We ran HSE06-D3//r²SCAN+rVV10 on COS adsorbed on Si(100)-(2×1) with one OH and one H per dimer, all OH on the same side of the row (adsorbed as the whole molecule, 0.85 per square nanometre) (remark: not checked against measurements; at best metastable, as a reacted form is lower in r2SCAN+rVV10) and found that its adsorption energy (negative if bound) is -0.28 eV.